compound & symmetry & method & temperature derivative of thermal pressure in the a direction at 300 K [MPa/K] & thermal pressure slope ∂Pth/∂T along b at 300 K [MPa/K] & ∂Pc/∂T at constant strain at 300 K [MPa/K] \\
\hline
La3Pt4Zn4 & Immm, no. 71 & r2SCAN & 4.2 & 3.9 & 3.6 \\
YCuIn & P-62m, no. 189 & r2SCAN & 3.4 & 3.4 & 3.4 \\
orthorhombic Y2TiO5 & Pnma & r2SCAN & 2.9 & 3.8 & 2.9 \\
orthorhombic Bi2SiO5 & Cmc21, no. 36 & r2SCAN & 1.6 & 1.7 & 0.55 \\
pyrophanite (MnTiO3) & R-3, no. 148 & r2SCAN+U & 4.4 & 4.4 & 4.2 \\
CaLaGaO4 & Pnma, no. 62 & r2SCAN & 2.1 & 2.2 & 2.3 \\
Mn5B3 & I4/mcm, no. 140 & r2SCAN & 5.5 & 5.5 & 5.4 \\
WCoP2 & P63/mmc & r2SCAN & 4.0 & 4.0 & 5.4 \\
Cu2InGaSe4 & I-4 & r2SCAN & 1.8 & 1.8 & 1.8 \\
MgHgS2 & P3m1 & r2SCAN & 0.80 & 0.80 & 0.70 \\
calcium ferrite-type MgAl2O4 & Pnma, no. 62 & r2SCAN & 4.5 & 5.9 & 6.4 \\
ordered inverse spinel Zn2SnO4 & P4122, no. 91 & r2SCAN & 3.4 & 3.4 & 3.4 \\
Sc6WO12 & R-3, no. 148 & r2SCAN & 3.6 & 3.6 & 4.2 \\
MoRu3 & P-6m2 & r2SCAN & 6.3 & 6.3 & 7.5 \\
cristobalite-like GeSe2 & I-42d, no. 122 & r2SCAN+rVV10 & 0.76 & 0.76 & 0.96 \\
wurtzite ZnS & - & r2SCAN & 1.7 & 1.7 & 1.6 \\
Nb7B6C3 & Cmmm, no. 65 & r2SCAN & 4.4 & 5.0 & 5.3 \\
nickelphosphide (Ni3P) & - & r2SCAN & 7.5 & 7.5 & 7.7 \\
ordered In0.5Al0.5Sb & I-42d, no. 122 & r2SCAN+rVV10 & 0.77 & 0.77 & 0.74 \\
Sn4P3 & R-3m, no. 166 & r2SCAN & 3.0 & 3.0 & 2.7 \\
Bi4In2S9 & P-3c1 & r2SCAN+rVV10 & 2.2 & 2.2 & 2.1 \\
zircon-type LuVO4 & I41/amd & r2SCAN & 1.2 & 1.2 & 3.1 \\
MnP-type RhSi & - & r2SCAN & 5.1 & 5.4 & 4.1 \\
ordered LiTa0.25Nb0.75O3 & R3, no. 146 & r2SCAN & 4.5 & 4.5 & 3.3 \\
α-PbO2 & Pbcn, no. 60 & r2SCAN & 2.9 & 2.2 & 2.4 \\
Zr5Ir3 & P63/mcm, no. 193 & r2SCAN & 4.9 & 4.9 & 5.6 \\
V3S4 & P63/m & r2SCAN & 1.9 & 1.9 & 2.2 \\
Pd5AgP & P4/mmm, no. 123 & r2SCAN & 6.5 & 6.5 & 6.2 \\
hcp Sc & P63/mmc, no. 194 & r2SCAN & 1.8 & 1.8 & 1.4 \\
MgZn3Se4 & I-42m & r2SCAN & 1.3 & 1.3 & 1.3 \\
tetradymite-type Bi2Te2Se & - & r2SCAN+rVV10 & 1.5 & 1.5 & 0.89 \\
Tb2FeC4 & Ibam, no. 72 & r2SCAN & 2.6 & 3.2 & 3.5 \\